Simulation summary

According to r²SCAN+rVV10, a top Zr atom (originally bonded to 6 O) carrying 2 SCH3 (the surface has 2 H on its O atoms) on bare monoclinic ZrO2(-111) (1.33 nm² cell) (remark: a state may be metastable) has a Bader charge of the Zr atom of 2.58 e, a total Bader charge of the ligands of -1.19 e, an outward displacement of the Zr atom of 0.05 Å, a length of the Zr atom's shortest bond to the surface of 2.09 Å and a number of the Zr atom's remaining bonds to the surface of 5.